DFT results

Compound, Space group, System, Functional, Net spin moment of the cell [μB]
LiNbO3-type ZnTiO3, R3c, "Ir substituting for Ti, 1 in 8", DFT (PBEsol), 1